DFT results

When ordered TiPtGe0.5Si0.5 in No. 115 is calculated with DFT (r2SCAN), the theoretical density is 9.45 g/cm³ and the crystal binding energy relative to isolated atoms is 5.90 eV/atom.
When Zn2As2O7 in No. 15 is calculated with DFT (r2SCAN), the bulk modulus K is 90 GPa.
We ran r2SCAN+U on ZnFe2(SeO4)4 in No. 2 and found that its ΔE_f is -1.03 eV/atom.
We ran hybrid DFT (HSE06) on Ce2ZrO6 in No. 11 and found that its calculated direct band gap is 3.51 eV.
We ran r2SCAN+rVV10 on HgZn3Si21P3 in No. 162 and found that its theoretical density is 3.03 g/cm³, its energy above the convex hull of competing phases is 50 meV per atom and its crystal binding energy relative to isolated atoms is 4.23 eV/atom.
We ran DFT (r2SCAN) on W2O7 in No. 82 (remark: the magnetic order is undecided) and found that its net magnetization is 0.11 Bohr magnetons per atom.
We ran r2SCAN+rVV10 on anti-bixbyite Cd3N2 (non-spin-polarized) and found that its ΔE_f is 0.39 eV/atom. When Cd3N2 (Ia-3) is measured, the formation enthalpy is 39.8 kcal/mol (298 K).
We ran PBEsol against the same mixture relaxed again on Mo20FeSi42 in No. 3 (compare: mixture) and found that its formation energy with respect to competing phases (PBEsol) is 47 meV per atom.
When Ni4As3P2(0001) surface in No. 187 is calculated with DFT (r2SCAN) (remark: on (0001), with the saddle 0.08 eV below the gas), the ΔE‡_diss from H2S(g) (r²SCAN) is 0.00 eV.
We ran DFT (r2SCAN) on TiCoRh2 in No. 123 and found that its shear modulus μ is 96 GPa and its E-modulus is 252 GPa.
We ran DFT (r2SCAN) on the (0001) surface of Ni3Al2Si3 in R3m (no spin) and found that its specific surface energy is 1.35 J/m^2.
We ran DFT-PBEsol on Li24NiZn7P4(10-10) surface in No. 156 (non-spin-polarized) and found that its specific surface energy is 0.81 J/m^2.
When Re3TcGa2Al2Si4 in P4mm is calculated with DFT (r2SCAN), the net magnetization is 0.00 Bohr magnetons per atom.
When Ag2GaBO4 in No. 82 is calculated with r2SCANh, the net magnetization is 0.00 Bohr magnetons per atom.
When LuV18Te23Se10S3 in Pm is calculated with DFT (r2SCAN), the ΔE_f is -0.67 eV/atom.
When LaYO2F2 in No. 160 is calculated with an estimate of Ce³⁺'s light (r2SCAN+U ΔSCF and a learned potential's force constants), the estimated Stokes shift for trivalent cerium is 0.28 eV and the est. emission FWHM per band (Ce³⁺ doublet, 300 K) is 225 meV.